Relaxed structures from a DFT study of the reaction Sn-O + NH3 → Sn-NH2 + H-O of one molecule with one Sn-O bond in amorphous SnO2

They can include metastable forms, forms that only their symmetry keeps from distorting, and reference structures, such as a clean host or a free molecule. Many lattices were held, and may come from another functional. Learned potentials proposed many of the starting structures, and made any amorphous part.

A cell of the film with the gas or its products, at a minimum along the reaction's path (3 H, 1 N, 70 O and 35 Sn atoms), relaxed in r2SCAN+rVV10:
109
Lattice="10.6012 -0.0528 0.2385 -0.0532 11.1189 -0.2633 0.2412 -0.2624 10.9249" pbc="T T T"
O 6.028 4.109 0.223
Sn 0.709 6.936 0.244
O 4.894 6.878 0.334
O 10.291 8.625 0.316
O 2.52 2.59 0.677
Sn 4.08 3.953 0.679
O 2.282 9.447 0.749
O 6.279 0.288 0.899
O 7.676 8.663 0.972
Sn 9.68 4.176 1.134
O 4.754 9.158 1.391
O 9.556 6.208 1.518
O 0.467 0.326 1.609
Sn 6.844 2.173 1.56
O 6.776 6.07 1.817
O 4.932 2.639 1.887
O 3.643 5.306 2.061
O 8.246 3.4 2.188
O 1.441 6.821 2.204
Sn 6.59 10.059 2.16
O 0.536 3.657 2.263
Sn 1.591 1.851 2.378
Sn 5.021 7.041 2.401
Sn 8.209 7.295 2.569
Sn 3.223 9.818 2.644
O 8.346 10.964 2.619
O 3.237 0.69 2.81
Sn 1.893 4.987 3.127
O 6.575 8.333 3.239
O 9.669 8.45 3.305
Sn 10.142 10.444 3.266
O 1.359 9.568 3.411
O 6.49 1.529 3.495
O 2.751 3.119 3.506
O 3.503 7.968 3.459
H 8.875 2.982 3.621
O 5.07 10.392 3.644
Sn 4.498 2.095 3.782
H 9.032 1.39 3.854
O 0.685 1.005 3.971
Sn 0.708 7.74 4.024
O 0.197 5.718 4.12
O 7.985 6.12 4.187
O 5.127 6.277 4.241
N 9.036 2.272 4.369
O 5.665 3.557 4.808
H 9.913 2.479 4.856
O 2.674 5.404 4.957
O 9.932 10.5 5.343
Sn 7.221 2.31 5.385
Sn 6.407 5.356 5.419
Sn 3.711 7.179 5.465
O 4.554 1.25 5.606
Sn 5.508 10.377 5.627
O 1.042 2.818 5.707
Sn 9.257 5.796 5.696
O 1.864 7.937 5.703
O 8.042 4.147 5.811
O 7.314 0.348 5.877
Sn 0.885 0.861 5.987
O 10.028 7.66 5.97
O 2.218 10.698 6.189
O 4.387 8.874 6.278
O 7.018 9.138 6.529
Sn 1.869 4.382 6.562
O 5.065 6.245 6.748
O 7.605 6.394 6.798
Sn 8.642 10.324 6.862
O 10.543 5.215 7.098
O 3.789 3.95 7.184
O 6.48 2.689 7.289
Sn 0.681 7.723 7.442
Sn 4.598 2.116 7.46
O 2.384 6.175 7.526
O 5.01 0.015 7.761
O 10.248 0.581 7.815
Sn 6.546 7.689 7.876
Sn 2.914 10.598 8.049
O 2.839 1.6 8.139
O 9.485 8.904 8.149
O 1.122 3.592 8.336
O 8.942 3.032 8.487
O 7.794 0.332 8.614
Sn 4.036 5.579 8.558
O 1.715 9.045 8.653
O 4.781 7.492 8.836
O 6.069 5.021 8.946
Sn 10.126 4.675 9.031
Sn 7.021 3.186 9.226
O 10.613 6.63 9.318
O 7.833 7.001 9.434
O 6.799 9.224 9.388
Sn 9.427 1.202 9.542
O 5.373 1.891 9.527
Sn 6.06 -0.052 9.705
O 4.163 10.138 9.681
O 1.761 0.398 9.806
Sn 1.948 2.506 9.779
O 3.489 4.053 9.837
Sn 8.739 8.742 10.079
O 2.715 6.799 10.254
O 9.623 10.587 10.327
O 8.623 4.606 10.442
O 7.854 1.891 10.628
O 0.786 4.713 10.643
Sn 4.037 8.284 10.561
Sn 0.976 10.068 10.62
Sn 6.922 5.79 10.737
O 10.605 2.279 10.786

A cell of the film with the gas or its products, at a minimum along the reaction's path (3 H, 1 N, 70 O and 35 Sn atoms), relaxed in r2SCAN+rVV10:
109
Lattice="10.6012 -0.0528 0.2385 -0.0532 11.1189 -0.2633 0.2412 -0.2624 10.9249" pbc="T T T"
O 6.022 4.143 0.173
Sn 0.698 6.918 0.234
O 4.887 6.895 0.296
O 10.278 8.605 0.299
O 2.556 2.522 0.655
Sn 4.118 3.875 0.669
O 2.264 9.445 0.739
O 6.273 0.232 0.899
O 7.66 8.589 0.932
Sn 9.671 4.153 1.12
O 4.728 9.142 1.379
O 9.568 6.176 1.527
O 0.454 0.32 1.595
Sn 6.958 2.026 1.642
O 6.758 6.038 1.777
O 5.037 2.606 1.888
O 3.643 5.274 2.014
Sn 6.567 9.969 2.122
O 8.323 3.306 2.236
O 0.567 3.651 2.229
O 1.44 6.818 2.193
Sn 1.602 1.838 2.36
Sn 4.993 6.989 2.365
O 8.293 10.963 2.526
Sn 8.194 7.235 2.555
Sn 3.206 9.809 2.636
O 3.231 0.681 2.835
Sn 1.895 4.985 3.109
O 6.561 8.271 3.222
Sn 10.075 10.444 3.23
O 9.624 8.44 3.3
O 3.491 7.956 3.436
O 1.322 9.574 3.385
O 2.78 3.117 3.459
O 6.527 1.537 3.579
O 5.087 10.376 3.619
Sn 4.523 2.104 3.782
H 9 3.089 3.751
O 0.63 1.01 3.938
Sn 0.69 7.741 4.006
O 0.179 5.719 4.109
O 7.979 6.012 4.138
H 9.72 1.705 4.243
O 5.099 6.247 4.213
N 9.191 2.505 4.594
O 5.651 3.544 4.853
O 2.659 5.398 4.945
H 9.856 2.974 5.221
O 9.916 10.496 5.315
Sn 7.264 2.33 5.407
Sn 6.367 5.362 5.425
Sn 3.702 7.184 5.434
O 4.517 1.227 5.596
Sn 5.512 10.402 5.607
O 1.139 2.781 5.689
Sn 9.223 5.825 5.694
O 1.863 7.942 5.687
O 7.335 0.37 5.878
Sn 0.877 0.839 5.966
O 7.966 4.2 5.95
O 10.033 7.66 5.968
O 4.427 8.859 6.244
O 2.197 10.675 6.194
O 7.008 9.191 6.527
Sn 1.865 4.379 6.558
O 5.013 6.237 6.735
O 7.551 6.527 6.687
Sn 8.637 10.348 6.857
O 10.503 5.153 7.062
O 3.779 3.945 7.191
O 6.48 2.625 7.314
Sn 4.588 2.11 7.444
Sn 0.691 7.731 7.435
O 2.347 6.159 7.532
O 4.997 0.006 7.757
O 10.221 0.605 7.787
Sn 6.483 7.732 7.838
O 2.843 1.595 8.149
O 9.499 8.925 8.131
Sn 2.901 10.609 8.056
O 1.101 3.57 8.319
O 8.92 3.013 8.508
O 7.785 0.328 8.633
Sn 4.017 5.57 8.562
O 1.726 9.034 8.655
O 4.734 7.503 8.808
O 6.059 5.023 8.889
Sn 10.11 4.665 9.014
Sn 6.999 3.171 9.246
O 10.587 6.625 9.286
O 7.811 6.998 9.359
O 6.771 9.216 9.381
Sn 9.418 1.192 9.55
O 5.353 1.881 9.551
Sn 6.045 -0.054 9.706
O 4.143 10.15 9.688
O 1.708 0.393 9.778
Sn 1.943 2.512 9.775
O 3.476 4.043 9.852
Sn 8.728 8.718 10.043
O 2.699 6.79 10.243
O 9.599 10.569 10.328
O 8.623 4.621 10.44
Sn 4.011 8.285 10.543
O 0.774 4.702 10.62
Sn 0.956 10.057 10.61
O 7.857 1.884 10.668
Sn 6.908 5.806 10.689
O 10.605 2.266 10.79

A cell of the film with the gas or its products, at a minimum along the reaction's path (3 H, 1 N, 70 O and 35 Sn atoms), relaxed in r2SCAN+rVV10:
109
Lattice="10.6012 -0.0528 0.2385 -0.0532 11.1189 -0.2633 0.2412 -0.2624 10.9249" pbc="T T T"
Sn 0.655 10.423 -0.176
O 6.034 4.099 0.228
O 4.924 6.898 0.344
Sn 0.691 6.999 0.282
O 10.246 8.67 0.325
O 2.52 2.65 0.698
Sn 4.068 4.007 0.689
O 2.213 9.492 0.746
O 6.255 0.349 0.839
O 7.625 8.677 0.944
Sn 9.685 4.225 1.196
O 4.634 9.187 1.333
Sn 6.806 2.288 1.469
O 9.538 6.271 1.579
O 0.34 0.469 1.723
O 4.937 2.732 1.934
O 6.809 6.063 1.855
O 3.594 5.363 2.043
Sn 6.391 9.99 1.999
O 8.325 3.283 2.213
O 1.421 6.898 2.229
O 0.552 3.695 2.317
Sn 1.64 1.908 2.438
Sn 4.994 6.992 2.41
Sn 8.191 7.389 2.61
O 3.309 0.716 2.658
Sn 3.148 9.844 2.654
O 8.151 10.832 2.663
Sn 1.871 5.051 3.151
O 6.464 8.339 3.18
H 7.771 0.505 3.345
O 9.586 8.654 3.34
O 6.561 1.523 3.414
O 1.303 9.62 3.389
H 9.097 2.331 3.485
O 2.804 3.171 3.529
O 3.524 7.989 3.463
Sn 10.071 10.751 3.472
O 5.034 10.436 3.6
Sn 4.524 2.07 3.782
Sn 0.617 7.851 4.027
O 1.065 0.94 4.106
O 0.172 5.808 4.106
O 5.101 6.196 4.233
N 9.227 1.767 4.346
O 7.953 6.317 4.29
H 9.961 2.298 4.835
O 5.739 3.479 4.794
O 2.658 5.418 4.972
Sn 7.399 2.261 5.277
Sn 6.44 5.3 5.384
O 8.172 4.104 5.535
Sn 3.703 7.169 5.454
O 10.037 10.503 5.473
O 4.494 1.206 5.585
Sn 5.507 10.341 5.596
Sn 9.284 5.808 5.712
O 1.847 7.94 5.686
O 7.304 0.284 5.835
O 1.045 2.866 5.765
O 9.993 7.7 6.012
Sn 1.001 0.923 6.113
O 4.426 8.837 6.251
O 2.243 10.655 6.271
O 7.065 9.071 6.521
Sn 1.891 4.416 6.592
O 5.12 6.244 6.729
O 7.638 6.186 6.897
Sn 8.653 10.309 6.885
O 10.582 5.267 7.124
O 6.546 2.711 7.198
O 3.828 3.944 7.172
Sn 4.646 2.103 7.409
Sn 0.71 7.766 7.45
O 2.451 6.206 7.521
O 5.035 0.001 7.74
O 10.318 0.612 7.886
Sn 6.577 7.622 7.856
Sn 2.914 10.609 8.125
O 2.869 1.606 8.159
O 9.53 8.95 8.184
O 1.163 3.654 8.38
O 8.976 3.101 8.469
Sn 4.086 5.568 8.537
O 7.829 0.369 8.577
O 1.753 9.033 8.697
O 4.802 7.482 8.84
O 6.093 5.033 8.973
Sn 7.04 3.212 9.149
Sn 10.152 4.723 9.069
O 10.641 6.673 9.335
O 6.827 9.241 9.346
O 7.853 7.008 9.445
Sn 9.45 1.252 9.548
O 5.406 1.916 9.45
Sn 6.085 -0.04 9.649
O 4.19 10.155 9.69
Sn 1.964 2.522 9.794
O 3.511 4.075 9.833
O 1.77 0.416 9.884
Sn 8.74 8.765 10.071
O 2.705 6.788 10.302
O 9.576 10.645 10.38
O 8.646 4.626 10.486
Sn 3.972 8.294 10.523
O 7.847 1.927 10.565
O 0.776 4.771 10.701
O 10.618 2.332 10.79
Sn 6.956 5.802 10.774

A cell of the film after the reaction (3 H, 1 N, 70 O and 35 Sn atoms), relaxed in r2SCAN+rVV10:
109
Lattice="10.6012 -0.0528 0.2385 -0.0532 11.1189 -0.2633 0.2412 -0.2624 10.9249" pbc="T T T"
Sn 0.681 10.392 -0.193
O 6.03 4.117 0.232
Sn 0.689 7.002 0.297
O 10.23 8.672 0.348
O 4.906 6.896 0.356
O 2.524 2.673 0.707
Sn 4.07 4.045 0.712
O 6.212 0.347 0.804
O 2.227 9.47 0.756
O 7.56 8.678 0.946
Sn 9.659 4.237 1.224
H 8.704 10.916 1.254
O 4.666 9.186 1.391
Sn 6.795 2.25 1.485
O 9.521 6.289 1.601
O 0.396 0.46 1.705
O 4.938 2.755 1.94
O 6.782 6.123 1.88
O 3.586 5.398 2.063
Sn 6.393 10.148 2.111
O 8.289 3.282 2.234
O 1.397 6.92 2.245
O 8.359 10.927 2.186
O 0.536 3.707 2.333
Sn 1.638 1.92 2.429
Sn 5 7.076 2.427
O 3.297 0.708 2.638
Sn 8.181 7.44 2.612
Sn 3.118 9.836 2.669
Sn 1.867 5.069 3.155
O 6.519 8.462 3.247
O 6.473 1.329 3.355
H 9.033 2.231 3.405
O 9.541 8.711 3.392
O 1.275 9.634 3.399
O 2.796 3.173 3.53
O 3.495 7.985 3.492
Sn 10.044 10.798 3.464
O 4.933 10.4 3.673
Sn 4.497 2.035 3.766
O 1.053 0.962 4.107
O 0.182 5.823 4.13
Sn 0.584 7.875 4.053
O 5.124 6.243 4.239
N 9.187 1.701 4.286
O 7.961 6.32 4.281
O 5.778 3.446 4.687
H 9.911 2.264 4.755
O 2.665 5.407 4.98
Sn 7.371 2.195 5.214
Sn 6.447 5.269 5.349
O 8.179 4.056 5.482
Sn 3.687 7.155 5.478
O 10.02 10.527 5.48
O 4.494 1.223 5.595
Sn 5.483 10.308 5.63
Sn 9.277 5.779 5.709
O 1.827 7.945 5.703
O 7.291 0.236 5.82
O 1.013 2.869 5.783
O 9.964 7.694 6.038
Sn 0.982 0.925 6.12
O 4.408 8.808 6.312
O 2.24 10.668 6.273
O 7.06 9.045 6.529
Sn 1.877 4.415 6.599
O 5.122 6.213 6.725
O 7.631 6.134 6.889
Sn 8.644 10.29 6.899
O 10.572 5.267 7.14
O 6.541 2.713 7.165
O 3.814 3.941 7.172
Sn 4.643 2.106 7.413
O 2.448 6.21 7.519
Sn 0.691 7.761 7.464
O 5.022 -0.005 7.746
Sn 6.562 7.578 7.842
O 10.325 0.594 7.921
Sn 2.9 10.611 8.131
O 2.872 1.608 8.182
O 9.528 8.965 8.222
O 1.161 3.664 8.398
O 8.97 3.103 8.485
Sn 4.077 5.561 8.543
O 7.827 0.364 8.585
O 1.716 9.051 8.715
O 4.798 7.466 8.847
O 6.088 5.033 8.973
Sn 7.031 3.211 9.142
Sn 10.144 4.723 9.089
O 6.812 9.225 9.325
O 5.414 1.913 9.438
O 10.633 6.673 9.351
O 7.843 6.986 9.435
Sn 6.072 -0.056 9.642
Sn 9.442 1.251 9.568
O 4.176 10.142 9.694
Sn 1.961 2.531 9.81
O 3.509 4.083 9.846
O 1.751 0.42 9.888
Sn 8.702 8.741 10.088
O 2.695 6.806 10.301
O 8.644 4.636 10.511
Sn 4.001 8.284 10.55
O 9.528 10.648 10.471
O 7.844 1.938 10.58
O 0.761 4.775 10.727
O 10.61 2.336 10.807
Sn 6.944 5.805 10.79

A cell of the film with the gas or its products, at a minimum along the reaction's path (3 H, 1 N, 70 O and 35 Sn atoms), relaxed in r2SCAN+rVV10:
109
Lattice="10.6012 -0.0528 0.2385 -0.0532 11.1189 -0.2633 0.2412 -0.2624 10.9249" pbc="T T T"
O 10.33 8.619 0.214
O 6.072 4.168 0.279
Sn 0.744 6.966 0.261
O 4.983 7.028 0.351
O 2.607 2.492 0.701
Sn 4.157 3.871 0.77
O 2.277 9.481 0.764
O 6.317 0.318 0.899
O 7.711 8.688 0.978
Sn 9.688 4.21 1.167
O 4.717 9.279 1.381
O 0.509 0.386 1.648
O 9.573 6.252 1.557
Sn 7.043 2.077 1.693
O 6.822 6.091 1.879
O 5.083 2.588 1.96
O 3.676 5.386 1.987
Sn 6.552 10.063 2.115
O 0.64 3.796 2.218
O 1.495 6.964 2.185
O 8.471 3.242 2.33
Sn 1.583 1.96 2.427
Sn 5.019 7.078 2.398
Sn 8.229 7.378 2.586
Sn 3.223 9.899 2.675
O 8.318 -0.037 2.791
O 3.15 0.775 3.024
Sn 1.946 5.127 3.102
O 6.521 8.377 3.198
O 9.687 8.605 3.255
Sn 10.046 10.627 3.265
O 2.848 3.26 3.383
O 3.52 8.04 3.47
O 1.351 9.757 3.473
O 5.099 10.494 3.623
O 6.574 1.651 3.655
Sn 4.516 2.171 3.872
O 0.437 1.275 3.988
O 0.201 5.881 4.04
Sn 0.702 7.9 4.031
O 5.087 6.26 4.205
O 7.952 6.594 4.391
O 5.546 3.583 5.01
O 2.676 5.454 4.967
H 9.904 2.089 5.085
O 8.053 4.229 5.136
Sn 7.288 2.352 5.414
Sn 6.422 5.402 5.36
O 10 10.488 5.362
Sn 3.741 7.22 5.479
Sn 5.561 10.399 5.625
O 4.632 1.246 5.667
Sn 9.299 5.842 5.656
O 1.903 8.011 5.687
O 1.796 2.59 5.769
O 7.372 0.309 5.89
N 9.337 2.297 5.929
Sn 1.021 0.79 5.959
O 10.081 7.674 6.051
O 4.433 8.918 6.243
O 2.32 10.652 6.248
H 9.597 3.218 6.288
Sn 1.985 4.367 6.576
O 7.101 9.04 6.557
H 9.509 1.664 6.723
O 5.17 6.341 6.727
O 10.518 4.876 6.927
O 7.701 6.086 6.942
Sn 8.677 10.292 6.88
O 6.612 2.817 7.317
O 3.883 4.045 7.322
Sn 4.715 2.2 7.467
O 2.429 6.213 7.503
Sn 0.784 7.84 7.452
O 5.12 0.034 7.791
O 10.345 0.612 7.822
Sn 6.605 7.565 7.869
Sn 3.009 10.664 8.106
O 9.602 8.993 8.197
O 3.026 1.624 8.273
O 1.197 3.594 8.341
O 9.003 3.041 8.542
O 7.895 0.356 8.626
Sn 4.015 5.635 8.691
O 1.847 9.066 8.698
O 4.8 7.548 8.828
Sn 10.181 4.682 8.996
O 6.068 5.102 9.021
O 10.651 6.615 9.164
Sn 7.092 3.254 9.323
O 6.837 9.252 9.392
O 5.486 1.946 9.53
O 7.889 7.033 9.458
Sn 9.513 1.215 9.587
Sn 6.138 -0.01 9.699
O 4.21 10.236 9.745
O 1.702 0.426 9.765
Sn 2.019 2.53 9.816
O 3.501 4.082 9.968
Sn 8.751 8.793 10.076
O 2.767 6.82 10.258
O 8.645 4.643 10.441
O 9.637 10.623 10.409
O 0.76 4.782 10.621
Sn 4.059 8.362 10.552
O 7.944 1.923 10.693
Sn 0.996 10.114 10.655
O 10.678 2.329 10.816
Sn 6.962 5.843 10.79

A cell of the film with the gas or its products, at a minimum along the reaction's path (3 H, 1 N, 70 O and 35 Sn atoms), relaxed in r2SCAN+rVV10:
109
Lattice="10.6012 -0.0528 0.2385 -0.0532 11.1189 -0.2633 0.2412 -0.2624 10.9249" pbc="T T T"
O 10.326 8.607 0.245
O 6.07 4.192 0.28
Sn 0.75 6.959 0.273
O 4.998 7.055 0.367
O 2.707 2.386 0.641
Sn 4.201 3.805 0.8
O 2.273 9.449 0.756
O 6.321 0.28 0.898
O 7.703 8.637 0.993
Sn 9.697 4.182 1.174
O 4.69 9.294 1.38
O 0.559 0.336 1.643
O 9.59 6.214 1.602
Sn 7.168 1.929 1.81
O 6.814 6.051 1.892
O 5.198 2.563 2.007
O 3.688 5.371 1.962
Sn 6.521 10 2.095
O 0.719 3.789 2.168
O 1.503 6.956 2.204
Sn 1.667 1.944 2.323
O 8.623 3.115 2.415
Sn 5.003 7.033 2.413
Sn 8.215 7.327 2.602
O 8.297 -0.026 2.719
Sn 3.203 9.889 2.683
O 3.134 0.76 3.066
Sn 1.975 5.116 3.109
O 6.507 8.34 3.208
Sn 10.023 10.588 3.229
O 2.921 3.248 3.307
O 9.646 8.584 3.265
O 1.306 9.754 3.441
O 3.524 8.04 3.488
O 5.118 10.497 3.621
O 0.238 1.481 3.791
O 6.643 1.651 3.766
H 10.144 2.112 3.936
Sn 4.571 2.17 3.908
Sn 0.687 7.888 4.029
O 0.207 5.852 4.058
O 5.078 6.229 4.219
O 7.941 6.535 4.402
O 2.693 5.459 4.967
O 5.576 3.548 5.105
O 8.105 4.19 5.183
O 9.939 10.572 5.308
Sn 6.426 5.368 5.38
Sn 7.446 2.307 5.503
Sn 3.735 7.232 5.505
H 9.887 3.084 5.649
Sn 5.543 10.403 5.635
O 4.59 1.22 5.677
O 1.775 2.668 5.669
Sn 9.307 5.83 5.683
O 1.875 7.996 5.688
O 7.363 0.294 5.953
O 10.046 7.698 6.022
Sn 0.679 1.051 6.083
N 9.519 2.245 6.097
O 4.274 9.021 6.24
O 2.037 10.84 6.214
Sn 2.001 4.388 6.586
O 7.053 9.046 6.582
O 5.202 6.396 6.71
Sn 8.649 10.322 6.918
O 10.561 4.982 6.989
O 7.711 6.06 6.96
H 9.339 2.585 7.07
O 3.898 4.059 7.348
O 6.658 2.783 7.369
Sn 0.734 7.836 7.439
Sn 4.739 2.211 7.453
O 2.46 6.222 7.506
O 5.096 0.051 7.786
Sn 6.62 7.544 7.89
O 10.272 0.448 7.998
Sn 2.934 10.673 7.976
O 9.516 8.931 8.193
O 3.045 1.643 8.257
O 1.175 3.555 8.325
O 9.014 3.032 8.629
O 7.83 0.354 8.717
Sn 4.004 5.626 8.743
O 1.804 9.072 8.658
O 4.798 7.53 8.83
Sn 10.194 4.697 9.027
O 6.066 5.1 9.021
O 10.673 6.631 9.2
Sn 7.082 3.228 9.384
O 6.798 9.216 9.433
O 7.902 7.009 9.469
O 5.478 1.94 9.574
Sn 6.065 -0.045 9.706
O 1.69 0.421 9.734
Sn 9.481 1.181 9.683
O 4.14 10.218 9.684
Sn 2.04 2.511 9.797
O 3.493 4.071 10.017
Sn 8.733 8.778 10.096
O 2.773 6.811 10.266
O 8.658 4.651 10.48
Sn 4.061 8.367 10.539
O 9.627 10.583 10.472
O 0.761 4.778 10.617
Sn 1.019 10.083 10.614
O 7.987 1.969 10.809
Sn 6.956 5.844 10.799
O 10.715 2.303 10.858

A cell of the film after the reaction (3 H, 1 N, 70 O and 35 Sn atoms), relaxed in r2SCAN+rVV10:
109
Lattice="10.6012 -0.0528 0.2385 -0.0532 11.1189 -0.2633 0.2412 -0.2624 10.9249" pbc="T T T"
O 10.325 8.608 0.248
O 6.064 4.196 0.28
Sn 0.748 6.959 0.277
O 5.002 7.066 0.37
O 2.708 2.373 0.642
Sn 4.201 3.792 0.807
O 2.269 9.446 0.754
O 6.326 0.274 0.893
O 7.702 8.632 0.993
Sn 9.698 4.179 1.176
O 4.683 9.306 1.375
O 0.56 0.334 1.641
O 9.59 6.211 1.609
Sn 7.185 1.909 1.819
O 6.815 6.045 1.894
O 5.21 2.553 2.008
O 3.685 5.371 1.955
Sn 6.514 9.993 2.089
O 0.726 3.792 2.165
O 1.502 6.958 2.207
Sn 1.667 1.943 2.326
O 8.651 3.086 2.419
Sn 5.001 7.024 2.413
Sn 8.213 7.325 2.604
O 8.291 -0.027 2.713
Sn 3.201 9.889 2.684
O 3.129 0.76 3.077
Sn 1.976 5.117 3.111
O 6.499 8.335 3.204
Sn 10.022 10.59 3.226
O 2.931 3.25 3.299
O 9.642 8.586 3.264
O 1.304 9.753 3.44
O 3.528 8.041 3.486
O 5.124 10.502 3.619
O 0.217 1.493 3.777
O 6.651 1.658 3.776
H 10.12 2.116 3.885
Sn 4.578 2.169 3.91
Sn 0.683 7.888 4.03
O 0.204 5.852 4.058
O 5.072 6.217 4.215
O 7.937 6.545 4.41
O 2.691 5.46 4.969
O 5.574 3.548 5.115
O 8.106 4.192 5.171
O 9.938 10.578 5.303
Sn 6.425 5.368 5.381
Sn 7.452 2.311 5.512
Sn 3.737 7.235 5.502
H 9.892 3.084 5.638
Sn 5.546 10.405 5.635
O 4.591 1.22 5.679
O 1.775 2.672 5.662
Sn 9.306 5.83 5.684
O 1.875 7.994 5.687
O 7.366 0.296 5.958
O 10.045 7.699 6.023
Sn 0.676 1.056 6.081
N 9.523 2.254 6.101
O 4.268 9.029 6.235
O 2.032 10.843 6.211
Sn 2.001 4.389 6.588
O 7.053 9.045 6.582
O 5.207 6.407 6.702
Sn 8.651 10.321 6.919
O 10.563 4.991 6.995
O 7.711 6.053 6.964
H 9.35 2.601 7.071
O 6.661 2.787 7.374
O 3.898 4.064 7.354
Sn 0.737 7.83 7.44
Sn 4.741 2.215 7.452
O 2.458 6.222 7.511
O 5.099 0.053 7.786
Sn 6.619 7.54 7.891
O 10.269 0.45 7.995
Sn 2.936 10.671 7.968
O 9.518 8.929 8.193
O 3.046 1.643 8.253
O 1.175 3.554 8.325
O 9.013 3.035 8.633
O 7.83 0.353 8.72
O 1.807 9.07 8.655
Sn 3.996 5.625 8.757
O 4.794 7.529 8.83
Sn 10.195 4.698 9.032
O 6.061 5.106 9.022
O 10.675 6.632 9.207
Sn 7.082 3.23 9.39
O 6.797 9.213 9.431
O 7.904 7.008 9.469
O 5.479 1.939 9.576
Sn 6.064 -0.046 9.704
O 1.688 0.42 9.727
Sn 9.48 1.182 9.683
O 4.137 10.219 9.681
Sn 2.042 2.506 9.797
O 3.491 4.064 10.025
Sn 8.733 8.777 10.095
O 2.775 6.807 10.271
O 8.657 4.651 10.485
Sn 4.059 8.37 10.538
O 9.627 10.583 10.47
O 0.76 4.779 10.62
Sn 1.018 10.082 10.611
O 7.99 1.972 10.816
Sn 6.954 5.846 10.8
O 10.718 2.303 10.857

A cell of the film with the gas or its products, at a minimum along the reaction's path (3 H, 1 N, 70 O and 35 Sn atoms), relaxed in r2SCAN+rVV10:
109
Lattice="10.6012 -0.0528 0.2385 -0.0532 11.1189 -0.2633 0.2412 -0.2624 10.9249" pbc="T T T"
O 6.013 4.269 0.142
Sn 0.705 7.073 0.055
O 10.252 8.757 0.203
O 4.9 7.021 0.297
O 2.264 9.527 0.574
O 2.563 2.613 0.661
O 6.153 0.312 0.844
Sn 4.154 3.903 0.773
O 7.577 8.7 1.001
Sn 9.699 4.279 1.096
O 4.66 9.209 1.397
O 0.509 0.53 1.481
O 9.528 6.313 1.511
Sn 7.142 1.949 1.638
O 1.64 7.113 1.771
O 5.214 2.655 1.889
O 6.741 6.177 1.883
O 3.682 5.383 2.022
Sn 6.438 10.122 2.122
O 8.509 3.232 2.225
O 0.69 3.988 2.244
O 8.286 0.073 2.396
Sn 1.595 2.062 2.405
Sn 4.927 7.107 2.385
Sn 3.044 9.788 2.537
O 3.114 0.652 2.607
Sn 8.191 7.427 2.567
Sn 1.847 5.537 2.946
Sn 9.961 10.81 3.017
O 9.449 8.823 3.235
O 6.472 8.482 3.307
O 1.198 9.856 3.251
O 2.987 3.106 3.411
O 6.527 1.339 3.51
O 3.385 8.011 3.496
Sn 4.494 1.776 3.588
O 4.815 10.536 3.712
O 0.307 1.369 3.821
H 8.876 3.885 3.918
O 0.243 6.498 3.913
O 4.999 6.282 4.203
H 10.462 3.812 4.305
O 7.976 6.387 4.283
Sn 0.322 8.487 4.386
O 6.731 3.721 4.578
N 9.539 3.986 4.702
O 2.537 5.51 4.842
Sn 6.424 5.476 5.293
O 9.976 10.341 5.27
Sn 7.171 1.979 5.448
H 9.394 3.14 5.353
O 4.98 1.761 5.521
Sn 3.546 7.191 5.533
O 1.325 2.898 5.6
Sn 9.451 5.872 5.565
Sn 5.512 10.076 5.621
O 7.274 -0.054 5.708
O 1.69 8.175 5.815
Sn 0.473 1.142 5.879
O 9.071 1.81 5.91
O 9.753 7.788 6.168
O 2.109 -0.005 6.257
O 4.09 8.949 6.287
Sn 1.996 4.446 6.521
O 5.255 6.428 6.634
O 7.016 8.889 6.641
O 7.808 5.824 6.826
Sn 8.614 10.276 6.844
O 10.699 5.344 7.039
O 3.928 4.139 7.186
O 6.598 2.894 7.269
O 2.583 6.328 7.331
Sn 4.7 2.27 7.449
O 4.99 0.107 7.54
Sn 0.583 7.896 7.508
Sn 2.817 10.771 7.809
O 10.296 0.44 7.876
Sn 6.689 7.327 7.877
O 2.969 1.756 8.148
O 1.226 3.713 8.29
O 9.458 9.009 8.254
O 7.761 0.379 8.508
O 9.001 3.116 8.463
O 1.684 9.213 8.594
Sn 4.001 5.701 8.685
O 4.87 7.57 8.755
O 6.12 5.246 8.907
Sn 10.171 4.718 8.966
Sn 7.074 3.32 9.254
O 10.657 6.669 9.265
O 5.446 1.969 9.448
Sn 9.434 1.276 9.474
O 7.934 7.083 9.481
O 6.744 9.298 9.484
O 4.107 10.256 9.494
Sn 6.025 0.003 9.606
O 1.69 0.54 9.649
Sn 1.999 2.598 9.758
O 3.544 4.12 9.911
O 2.748 6.914 9.998
Sn 8.64 8.937 10.14
O 8.619 4.684 10.405
Sn 4.072 8.419 10.417
O 9.58 10.739 10.357
Sn 0.974 10.211 10.508
O 7.876 1.941 10.607
O 0.762 4.827 10.567
O 10.626 2.413 10.709
Sn 6.936 5.908 10.792
